First-principles data

Crystal, System, Theory, Remark, Result
the aqueous cleavage of the Si-O bond of Si(OSi(OH)3)F2-OSi(OH)3 (a cluster model of SiO2) by water, "3 further explicit waters, in pure water, an alternative to the lowest path found, associative path", LC-ωPBE-D3(BJ)/SMD//B3LYP-D4, this method missed its lab check, "free energy of activation ΔG_act (25 °C, max. rise from reactants or any prior minimum) 38.8 kJ/mol"
water-induced Si–O bond scission in aqueous Si(OSiH3)2Cl-OSiH3 (a molecular model of SiO2), "associative pathway in pure water, 3 extra explicit H2O", ωB97M-V/C-PCM//B3LYP-D4, this method missed its lab check, "free energy of activation ΔG_act (25 °C, max. rise from reactants or any prior minimum) 74.5 kJ/mol; lg(k/s⁻¹) per bond from Eyring theory in pure H2O at 25 °C -0.3"
aqueous cleavage of the Si-O bond of Si(CH3)3-OSiH3 (a cluster model of a low-k organosilicate) by water (helped by F⁻), "microsolvated by 3 additional H2O, c(etchant) = 1 mol/L, direct path without an adduct", ωB97M-V/C-PCM//B3LYP-D4, this method missed its lab check, "free energy of activation ΔG_act (25 °C, max. rise from reactants or any prior minimum) 112.7 kJ/mol; log10 of the reaction rate per bond in 1/s from the Eyring equation at 25 °C with 1 M etchant -7.0"
Si-O bond-breaking step in wet etching of borosilicate glass (cluster model SiF3-OB(OH)3⁻) by aqueous OH⁻, "3 added explicit waters, c(etchant) = 1 mol/L, associative path instead of the lowest path located", ωB97M-V/C-PCM//B3LYP-D4, this method missed its lab check; continuum solvation is poor at so high a charge, "free energy of activation ΔG_act (25 °C, max. rise from reactants or any prior minimum) 62.4 kJ/mol"
hydrolytic Si–N scission by the acid H3O⁺(aq) in a Si(NH2)F2-NH2 cluster representing silicon nitride, "associative pathway, second alternative to the lowest one located, 3 additional explicit waters, etchant concentration 1 mol/L", r2SCAN-D4/SMD//B3LYP-D4, this method missed its lab check; ωB97M-V's Si-N barriers are far below those from measured etch rates, "free energy of activation ΔG_act (25 °C, max. rise from reactants or any prior minimum) 70.8 kJ/mol"
cleavage of the Si–O bond by aqueous F⁻ in the Si(OH)3-OSi(OH)F2 cluster model of SiO2, "3 additional explicit water molecules, 1 M etchant, associative mechanism", PBE0-D3(BJ)/SMD//B3LYP-D4, this method missed its lab check, "free energy of activation ΔG_act (25 °C, max. rise from reactants or any prior minimum) 44.7 kJ/mol; log10 of the reaction rate per bond in 1/s from the Eyring equation at 25 °C with 1 M etchant 5.0"
reaction [BF3–F]⁻(aq) + H2O (B–F bond scission), "3 additional explicit water molecules, pure water, direct pathway without an adduct", r2SCAN-D4/SMD//B3LYP-D4, this method missed its lab check, "free energy of activation ΔG_act (25 °C, max. rise from reactants or any prior minimum) 127.5 kJ/mol; lg(k/s⁻¹) per bond from Eyring theory in pure H2O at 25 °C -9.5"
aqueous cleavage of the Hf-O bond of Hf(OH)3-OZr(OH)3 (a cluster model of doped or mixed HfO2) by water, hydrolytic cleavage in neat water with 3 additional explicit waters, PBE0-D3(BJ)/SMD//B3LYP-D4, "this method missed its lab check; the metal has fewer neighbors than in many solids, so may react far more easily than its film; the metal may hold too few waters; ωB97M-V's barriers on metals are below measured ones; forms with a further bridge, which can be much lower, were left out", "free energy of activation ΔG_act (25 °C, max. rise from reactants or any prior minimum) 49.1 kJ/mol; lg(k/s⁻¹) per bond from Eyring theory in pure H2O at 25 °C 4.2"
"aqueous WO2(OH)-OWO2OH + H2O2 reaction (W–O cleaved, etchant O–O bond preserved, WO3 cluster model)", "3 additional explicit waters, etchant concentration 1 mol/L, via initial coordination of the entering group to the metal", ωB97M-V/SMD//B3LYP-D4, "this method missed its lab check; a lower path may exist; the metal has fewer neighbors than in many solids, so may react far more easily than its film; the metal may hold too few waters; ωB97M-V's barriers on metals are below measured ones; forms with a further bridge, which can be much lower, were left out", "free energy of activation ΔG_act (25 °C, max. rise from reactants or any prior minimum) 66.3 kJ/mol; log10 of the reaction rate per bond in 1/s from the Eyring equation at 25 °C with 1 M etchant 1.2"
cleavage of the Ge-O bond in the Ge model cluster GeH(GeH3)2-OH by aqueous HCl, "microsolvated by 3 additional H2O, c(preassociated etchant) = 1 mol/L, associative path", PBE0-D3(BJ)/SMD//B3LYP-D4, this method missed its lab check, "free energy of activation ΔG_act (25 °C, max. rise from reactants or any prior minimum) 22.1 kJ/mol; log₁₀(k_TST/s⁻¹) per bond (25 °C, [preassociated etchant] = 1 M) 8.9"
aqueous oxidation of the Si-Si bond of Si(SiH3)(OH)2-SiH3 (a cluster model of silicon) by H2O2 with H3O⁺, "extra explicit H2O: 3, etchant: 1 M and preassociated, oxidation: multistep", ωB97M-V/C-PCM//B3LYP-D4, this method missed its lab check, "free energy of activation ΔG_act (25 °C, max. rise from reactants or any prior minimum) 89.6 kJ/mol; log₁₀(k_TST/s⁻¹) per bond (25 °C, [preassociated etchant] = 1 M) -2.9"
hydrolysis of the Ge–O bond of GeF3-OSiH3 (a cluster model of SiGe oxide) in aqueous solution, "+3 explicit H2O, pure H2O, associative, not the lowest path found", ωB97M-V/C-PCM//B3LYP-D4, "this method missed its lab check; rough, as a constrained structure stands in for a saddle", "free energy of activation ΔG_act (25 °C, max. rise from reactants or any prior minimum) 53.5 kJ/mol"
the aqueous cleavage of the Si-O bond of Si(OH)3-OSi(OH)3 (a cluster model of SiO2) by HF2⁻, "6 further explicit waters, etchant at 1 mol/L, an alternative to the lowest path found, associative path", ωB97M-V/SMD//B3LYP-D4, this method missed its lab check, "free energy of activation ΔG_act (25 °C, max. rise from reactants or any prior minimum) 45.0 kJ/mol"
aqueous-phase scission of the Si-C linkage by F⁻ in the Si(OH)3-CH3 cluster representing a low-κ organosilicate dielectric, "3 additional explicit water molecules, 1 M etchant, associative mechanism", LC-ωPBE-D3(BJ)/SMD//B3LYP-D4, this method missed its lab check, "free energy of activation ΔG_act (25 °C, max. rise from reactants or any prior minimum) 173.5 kJ/mol; log10 of the reaction rate per bond in 1/s from the Eyring equation at 25 °C with 1 M etchant -17.6"
"aqueous reaction of HF with [In(OH)3-NH2]⁻, a cluster representing InN in base, to break the In-N bond", "3 additional explicit waters, etchant concentration 1 mol/L, via initial coordination of the entering group to the metal", PBE0-D3(BJ)/SMD//B3LYP-D4, "this method missed its lab check; the metal has fewer neighbors than in many solids, so may react far more easily than its film; the metal may hold too few waters; ωB97M-V's barriers on metals are below measured ones", "free energy of activation ΔG_act (25 °C, max. rise from reactants or any prior minimum) 35.5 kJ/mol; log10 of the reaction rate per bond in 1/s from the Eyring equation at 25 °C with 1 M etchant 6.6"
Si–Si bond-breaking reaction in H2O solution between the OH⁻ anion and a corner SiH-Si unit of the H-saturated Si10 cage representing a silicon (111) facet, "microsolvated by 3 additional H2O, c(etchant) = 1 mol/L, direct path without an adduct", ωB97M-V/C-PCM//B3LYP-D4, this method missed its lab check, "free energy of activation ΔG_act (25 °C, max. rise from reactants or any prior minimum) 65.2 kJ/mol; log10 of the reaction rate per bond in 1/s from the Eyring equation at 25 °C with 1 M etchant 1.4"
"aqueous oxidation of the Si-Si bond of SiH(OH)-Si on an edge of a ten-atom cage cut from silicon and capped with H, as on a (100) face (a cluster model of silicon) by peracetic acid", "with 3 extra water molecules treated explicitly, 1 mol L⁻¹ etchant, oxidation via a multistep mechanism", r2SCAN-D4/SMD//B3LYP-D4, this method missed its lab check; a lower path may exist, "free energy of activation ΔG_act (25 °C, max. rise from reactants or any prior minimum) 59.8 kJ/mol; log10 of the reaction rate per bond in 1/s from the Eyring equation at 25 °C with 1 M etchant 2.3"
the aqueous cleavage of the Ge-Ge bond of GeH2(GeH3)-GeH3 (a cluster model of germanium) by OH⁻ with N(CH3)4⁺, "3 further explicit waters, etchant at 1 mol/L, its parts already together, direct path with no adduct", ωB97M-V/C-PCM//B3LYP-D4, this method missed its lab check; ωB97M-V's barriers for Ge and SiGe are far above those from measured etch rates, "free energy of activation ΔG_act (25 °C, max. rise from reactants or any prior minimum) 94.0 kJ/mol; log₁₀(k_TST/s⁻¹) per bond (25 °C, [preassociated etchant] = 1 M) -3.7"
the aqueous cleavage of the Si-O bond of Si(OH)3-OSi(OH)3 (a cluster model of SiO2) by acid hydrolysis with H3O⁺, "3 further explicit waters, etchant at 1 mol/L, associative path", LC-ωPBE-D3(BJ)/SMD//B3LYP-D4, "this method missed its lab check; probably too high, as the hydronium must stay beside the bond", "free energy of activation ΔG_act (25 °C, max. rise from reactants or any prior minimum) 90.8 kJ/mol; log10 of the reaction rate per bond in 1/s from the Eyring equation at 25 °C with 1 M etchant -3.1"
"aqueous cleavage of the In-O bond of In(OH)2(H2O)-OZn(OH)(H2O)2 (a cluster model of an oxide of In, Ga, Zn or Sn, such as IGZO or ITO) by acid hydrolysis with H3O⁺", "3 additional explicit water molecules, 1 M etchant, hydrolysis", PBE0-D3(BJ)/SMD//B3LYP-D4, "this method missed its lab check; the metal has fewer neighbors than in many solids, so may react far more easily than its film; the metal may hold too few waters; ωB97M-V's barriers on metals are below measured ones; forms with a further bridge, which can be much lower, were left out", "free energy of activation ΔG_act (25 °C, max. rise from reactants or any prior minimum) 43.0 kJ/mol; log10 of the reaction rate per bond in 1/s from the Eyring equation at 25 °C with 1 M etchant 5.3"
aqueous Y-O scission with the HF/H3O⁺ pair as the etchant (Y(OH)2(H2O)-OY(OH)2(H2O) cluster for Y2O3), "1 M pre-complexed etchant, +3 explicit H2O, new metal-ligand bond forms first", PBE0-D3(BJ)/SMD//B3LYP-D4, "this method missed its lab check; rough, as its top isn't a saddle; the metal has fewer neighbors than in many solids, so may react far more easily than its film; the metal may hold too few waters; ωB97M-V's barriers on metals are below measured ones; forms with a further bridge, which can be much lower, were left out", "free energy of activation ΔG_act (25 °C, max. rise from reactants or any prior minimum) 32.1 kJ/mol; log₁₀(k_TST/s⁻¹) per bond (25 °C, [preassociated etchant] = 1 M) 7.2"
"Si-F bond breaking in SiF3-F (etchant: H3PO4, solvent: water)", "3 additional explicit water molecules, 1 M etchant, associative mechanism", r2SCAN-D4/SMD//B3LYP-D4, this method missed its lab check, "free energy of activation ΔG_act (25 °C, max. rise from reactants or any prior minimum) 55.3 kJ/mol; log10 of the reaction rate per bond in 1/s from the Eyring equation at 25 °C with 1 M etchant 3.1"
"bond-breaking attack by aqueous H2O2, whose O–O bond stays intact, on the Al–O bond of the Al-silicate model cluster Al(OH)2(H2O)–OSi(OH)3", "3 additional explicit waters, etchant concentration 1 mol/L, via initial coordination of the entering group to the metal", DLPNO-CCSD(T)/CBS//B3LYP-D4 plus ωB97M-V/SMD solvation, "this method missed its lab check; the metal has fewer neighbors than in many solids, so may react far more easily than its film; the metal may hold too few waters; ωB97M-V's barriers on metals are below measured ones; forms with a further bridge, which can be much lower, were left out", "free energy of activation ΔG_act (25 °C, max. rise from reactants or any prior minimum) 61.7 kJ/mol; log10 of the reaction rate per bond in 1/s from the Eyring equation at 25 °C with 1 M etchant 2.0"
hydrolytic Si–N scission mediated by aqueous H3PO4 in a Si(NHSiH3)(OH)2-NHSiH3 cluster representing silicon nitride, "3 additional explicit water molecules, 1 M etchant, associative mechanism", ωB97M-V/SMD//B3LYP-D4, this method missed its lab check; ωB97M-V's Si-N barriers are far below those from measured etch rates, Gibbs energy of activation at 25 °C taken as the largest increase from the reactants or any preceding minimum on or off the reaction path 52.9 kJ/mol; log10 of the reaction rate per bond in 1/s from the Eyring equation at 25 °C with 1 M etchant 3.5; log_10 of the per-bond second-order Eyring rate constant (M⁻¹ s⁻¹) at 25 °C in the dilute limit 3.9
Si-C bond-breaking step in wet etching of low-k SiCOH (modeled by the Si(OH)F2-CH3 cluster) by aqueous HF2⁻, "3 added explicit waters, c(etchant) = 1 mol/L, associative path instead of the lowest path located", r2SCAN-D4/SMD//B3LYP-D4, this method missed its lab check, "free energy of activation ΔG_act (25 °C, max. rise from reactants or any prior minimum) 120.6 kJ/mol"
the aqueous cleavage of the Si-Si bond of SiH2F-SiH3 (a cluster model of silicon) by OH⁻, "3 further explicit waters, etchant at 1 mol/L, an alternative to the lowest path found, associative path", LC-ωPBE-D3(BJ)/SMD//B3LYP-D4, "this method missed its lab check; rough, as a constrained structure stands in for a saddle", "free energy of activation ΔG_act (25 °C, max. rise from reactants or any prior minimum) 44.2 kJ/mol"
HF-induced rupture of the Si–Si bond in the model silicon cluster Si(SiH3)F2-SiH3 in water with HCl present, "with 3 additional explicit waters, etchant as a preformed complex at 1 M, direct adduct-free alternative to the lowest pathway located", LC-ωPBE-D3(BJ)/SMD//B3LYP-D4, this method missed its lab check, "free energy of activation ΔG_act (25 °C, max. rise from reactants or any prior minimum) 124.9 kJ/mol"
"the aqueous cleavage of the Si-N bond of SiF-NH at a corner of the cage Si4(NH)6, whose other corners bear H (a cluster model of silicon nitride) by F⁻", "3 further explicit waters, etchant at 1 mol/L, associative path", ωB97M-V/SMD//B3LYP-D4, this method missed its lab check; ωB97M-V's Si-N barriers are far below those from measured etch rates, "free energy of activation ΔG_act (25 °C, max. rise from reactants or any prior minimum) 59.1 kJ/mol; log10 of the reaction rate per bond in 1/s from the Eyring equation at 25 °C with 1 M etchant 2.4; log_10 of the per-bond second-order Eyring rate constant (M⁻¹ s⁻¹) at 25 °C in the dilute limit 2.4"
the aqueous cleavage of the Si-Si bond of Si(SiH3)(SnH3)(OH)-SiH3 (a cluster model of SiGeSn) by water, "3 further explicit waters, in pure water, direct path with no adduct", PBE0-D3(BJ)/SMD//B3LYP-D4, this method missed its lab check, "free energy of activation ΔG_act (25 °C, max. rise from reactants or any prior minimum) 116.2 kJ/mol; lg(k/s⁻¹) per bond from Eyring theory in pure H2O at 25 °C -7.6"
"aqueous Ga(OH)2(H2O)-AsH2 + OH⁻ reaction (Ga–As cleavage, GaAs cluster model)", "6 additional explicit water molecules, 1 M etchant, hydrolysis", r2SCAN-D4/SMD//B3LYP-D4, "this method missed its lab check; rough, as its top isn't a saddle; the metal has fewer neighbors than in many solids, so may react far more easily than its film; the metal may hold too few waters; ωB97M-V's barriers on metals are below measured ones", "free energy of activation ΔG_act (25 °C, max. rise from reactants or any prior minimum) 73.4 kJ/mol; log10 of the reaction rate per bond in 1/s from the Eyring equation at 25 °C with 1 M etchant -0.1"
the aqueous oxidation of the Ge-Ge bond of GeH2(GeH3)-GeH3 (a cluster model of germanium) by H2O2 with HF, "3 further explicit waters, etchant at 1 mol/L, its parts already together, one-step oxidation", LC-ωPBE-D3(BJ)/SMD//B3LYP-D4, "this method missed its lab check; B3LYP-D4 and ωB97M-V disagree, so the saddle may be misplaced; ωB97M-V's barriers for Ge and SiGe are far above those from measured etch rates", "free energy of activation ΔG_act (25 °C, max. rise from reactants or any prior minimum) 196.3 kJ/mol; log₁₀(k_TST/s⁻¹) per bond (25 °C, [preassociated etchant] = 1 M) -21.6"
aqueous-phase scission of the Si-O linkage by H3PO4 in the Si(CH3)(OH)2-OSi(OH)3 cluster representing a low-κ SiCOH dielectric, "associative pathway, second alternative to the lowest one located, 3 additional explicit waters, etchant concentration 1 mol/L", PBE0-D3(BJ)/SMD//B3LYP-D4, this method missed its lab check, "free energy of activation ΔG_act (25 °C, max. rise from reactants or any prior minimum) 92.6 kJ/mol"